Calculated properties

Task: estimate the r²SCAN result for the (010) surface of Cr2AlB2 (space group Cmmm).
Answer: workfunction 4.04 eV

Task: estimate the r²SCAN result for the (01-18) surface plane of RbSn2P2 (space group R-3m).
Answer: workfunction 3.73 eV

Q: What does r²SCAN give for the (001) surface plane of TaW (space group P4/nmm)?
A: The workfunction is 4.13 eV.

Task: estimate the r²SCAN result for the (110) surface plane of Li2AuSn (space group F-43m).
Answer: workfunction 4.11 eV

Task: estimate the r²SCAN result for the (110) surface plane of AgCd3 (space group Fm-3m).
Answer: workfunction 4.27 eV

Task: estimate the r2SCAN+rVV10 result for the (10-11) surface of BaPr2Se3 (space group P-3m1).
Answer: workfunction 1.77 eV

Q: What does r²SCAN give for the (110) surface plane of Hf2N (dihafnium nitride) (space group P42/mnm)?
A: The workfunction is 3.57 eV.

Q: What does r²SCAN give for the (11-20) surface of VW4 (space group R-3m)?
A: The workfunction is 4.82 eV.

Q: What does r2SCAN+rVV10 give for the (10-10) surface plane of Au2Cd3 (space group P-3m1)?
A: The workfunction is 4.10 eV.

Task: estimate the r2SCAN+rVV10 result for the (110) surface plane of Sc2NiCu (space group Fm-3m) (no spin).
Answer: workfunction 3.62 eV

Q: What does r²SCAN give for the (21-31) surface plane of RbAg3Au2 (space group P6/mmm)?
A: The workfunction is 3.43 eV.

Q: What does r²SCAN give for the (01-11) surface of Pt2Ga2Al (space group P-3m1)?
A: The workfunction is 4.53 eV.

Q: What does r2SCAN+rVV10 give for the (10-14) surface of W5Mo (space group P-3m1)?
A: The workfunction is 4.35 eV.

Q: What does r²SCAN give for the (110) surface of Mg4FeRh5 (space group P4/mmm)?
A: The workfunction is 4.35 eV.

Task: estimate the r²SCAN result for the (010) surface of WB2 (space group Pmmn).
Answer: workfunction 4.64 eV

Q: What does r²SCAN give for the (10-12) surface plane of Ti3V2Sn3 (space group P63/mcm)?
A: The workfunction is 4.41 eV.

Q: What does r²SCAN give for the (102) surface plane of Sc2RuAl (space group P4/mmm)?
A: The workfunction is 3.66 eV.

Q: What does r²SCAN give for the (101) surface plane of Ta2ZnAl5 (space group P4/mmm)?
A: The workfunction is 4.48 eV.

Q: What does r²SCAN give for the (0001) surface plane of Mn2GaCr3Se8 (space group R-3m)?
A: The workfunction is 5.37 eV.

Q: What does r²SCAN give for the (0001) surface of Ti2SeS3 (space group P-3m1)?
A: The workfunction is 5.83 eV.

Task: estimate the GGA-PBEsol result for the (10-11) surface plane of Y2Tc3Rh (space group P63/mmc).
Answer: workfunction 3.34 eV

Task: estimate the r²SCAN result for the (110) surface of Y6Al2C (space group Fm-3m).
Answer: workfunction 3.27 eV

Q: What does r²SCAN give for the (20-21) surface plane of MnB4 (manganese tetraboride) (space group P63/mmc)?
A: The workfunction is 4.91 eV.

Q: What does r2SCAN+rVV10 give for the (10-11) surface plane of Ti3Ru3As2P (space group P-62m)?
A: The workfunction is 3.86 eV.

Task: estimate the r²SCAN result for the (210) surface plane of MgNi (space group Pm-3m).
Answer: workfunction 3.81 eV

Q: What does r²SCAN give for the (10-12) surface of Ti3NbN4 (space group P63/mmc)?
A: The workfunction is 3.45 eV.

Task: estimate the r²SCAN result for the (0001) surface plane of Cu6WO12 (space group R-3).
Answer: workfunction 7.20 eV

Q: What does r²SCAN give for the (20-21) surface plane of Cr3Tc2C4 (space group P63/mmc) (no spin)?
A: The workfunction is 4.88 eV.

Task: estimate the r²SCAN result for the (131) surface of Sc5O6 (space group C2/m).
Answer: workfunction 2.23 eV

Task: estimate the GGA-PBEsol result for the (102) surface plane of CaAu2Si2 (space group I4/mmm).
Answer: workfunction 4.01 eV

Task: estimate the r²SCAN result for the (0001) surface of PtTe (space group R-3m).
Answer: workfunction 4.73 eV

Q: What does r²SCAN give for the (10-14) surface plane of Sc2BiSe (space group R-3m)?
A: The workfunction is 3.54 eV.